PET-OMat-S (machine-learned potential) predicts that the (101) facet of NiIn₂ intermetallic (space group I4/mcm) (6.3 Å film) has a surface energy σ of 0.7 J m⁻². PET-OMAD-S (machine-learned potential) predicts that the (100) facet of Cu₃Al intermetallic (space group Pmmn) (8.3 Å film) has a surface energy σ of 1.5 J m⁻².